cubic gallium arsenide in F-43m, As primary knock-on atom (PKA), E_recoil = 24.8 eV, single run, T = 0 K, N = 144 atoms, CN = 4 (Ga), PKA direction [-0.08 -1 -0.75], 33° off the PKA→Ga bond vector, impact parameter b = 0.6 Å to As 4.0 Å ahead
functional: HSE06 on r2SCAN geometries
remark: not checked against measurements
maximum potential energy along the trajectory relative to the perfect crystal: 19.71 eV

gas-phase reaction HfCl4 + SiH3NHSiH3 → Hf(N(SiH3)2)Cl3 + HCl, second reactant: a molecular model of an imide bridge; surface modeled: silicon nitride
functional: ωB97M-V//ωB97X-D3(BJ)
remark: not checked against measurements
heat of reaction ΔH at 298 K: 54.7 kJ mol⁻¹
Gibbs free energy of reaction at 100 °C and 1 bar: 65.1 kJ mol⁻¹
Gibbs free energy of reaction at 200 °C and 1 bar: 67.9 kJ mol⁻¹
Gibbs free energy of reaction at 300 °C and 1 bar: 70.7 kJ mol⁻¹
Gibbs free energy of reaction at 400 °C and 1 bar: 73.4 kJ mol⁻¹

Al5W in P6322, averaged over orientations, single crystal with fully diffuse surfaces
functional: r2SCAN + spin-orbit coupling + a Boltzmann size-effect model
remark: not checked against measurements; its bulk resistivity comes from a calculation that missed its lab check
resistivity at 295 K for a film thickness of 5 nm: 33.3 uOhm cm
resistivity at 295 K for a film thickness of 10 nm: 23.0 uOhm cm
resistivity at 295 K for a film thickness of 20 nm: 17.2 uOhm cm
resistivity at 295 K for a film thickness of 50 nm: 13.5 uOhm cm

CH₃C(C)CH₃(a) → CH₃C(C)CH₂(a) + H(a) on the Rh(111) facet
functional: rev-vdW-DF2
remark: not checked against measurements
ΔE_rxn (species adsorbed separately): 0.03 eV

substrate-free ZrO₂ film with a thickness of 6 cation layers, cut parallel to the (010) plane of the polar Pca21 crystal, polar axis ∥ c, surface O-to-F exchange (2 F per O) at a coverage of 2 exchanged O per 27 Å² on each face
functional: one-shot HSE06 on r2SCAN+rVV10 orbitals and geometries
remark: not checked against measurements; it may have no barrier to the lower form; only metastable
surface energy γ (mean of both faces, relative to the crystal and free HF and H2O at 0 K): -0.99 J m⁻²
relative energy (references: monoclinic P21/c bulk, free HF and free H₂O, 0 K): -214.7 meV per cation
E(products) − E(reactants) per O replaced by 2 F when the clean slab reacts with HF and liberates H₂O: -2.294 eV
ionisation energy change ΔIE from the bare film (bulk band-edge reference, two-face average): 1.19 eV

Pbcn-phase HfO₂ with Ba substituting 9.38% of the cations, compensated by O vacancies at 4.69% of O sites, σ = 0, single SQS configuration, Hf₂₉Ba₃O₆₁
functional: r2SCAN
remark: not checked against measurements; a more distorted form of the stress-free polar phase is lower
energy relative to the polar orthorhombic Pca2_1 phase: -20.5 meV per formula unit

polar orthorhombic (Pca21) Hf0.5Zr0.5O2 with S on 6.25% of the anion sites, σ = 0, single SQS configuration, Hf₁₆Zr₁₆O₆₀S₄
functional: LDA
remark: not checked against measurements
lattice constant a: 5.275 Å
unit-cell dimension along the b axis: 5.040 Å
c-axis length: 5.050 Å

HBr on 1 ML H-capped 4H-SiC(0001) (one H atop each top Si), non-dissociative adsorption, θ = 1.02 nm⁻²
functional: RPBE-D3//r2SCAN+rVV10
remark: not checked against measurements
adsorbate binding energy E_b (more negative = stronger binding): -0.15 eV